At the DFT-r2SCAN level, LaPdGa<sub>6</sub> (P4/mmm) shows a shear modulus of 29.8 GPa, a Young's modulus of 80.2 GPa, a Poisson ratio of 0.35, a density of 7.25 g/cm³, a hydrostatic bulk modulus of 86.6 GPa and a universal anisotropy index of 0.19.
At the r²SCAN+rVV10 level, La<sub>6</sub>In<sub>2</sub>NF (Fm-3m) shows a shear modulus of 37.0 GPa, a Young's modulus of 92.9 GPa, a Poisson ratio of 0.26, a density of 6.83 g/cm³, a hydrostatic bulk modulus of 63.5 GPa and a universal anisotropy index of 0.16.
At the DFT-r2SCAN level, Y<sub>4</sub>Ni<sub>3</sub>Rh (Pmm2) shows a shear modulus of 26.0 GPa, a Young's modulus of 70.8 GPa, a Poisson ratio of 0.36, a density of 6.45 g/cm³, a hydrostatic bulk modulus of 84.1 GPa and a universal anisotropy index of 0.82.
At the DFT-r2SCAN level, Y<sub>4</sub>Ga<sub>2</sub>N (I4/mmm) shows a shear modulus of 42.1 GPa, a Young's modulus of 107 GPa, a Poisson ratio of 0.27, a density of 5.18 g/cm³, a hydrostatic bulk modulus of 76.8 GPa and a universal anisotropy index of 0.74.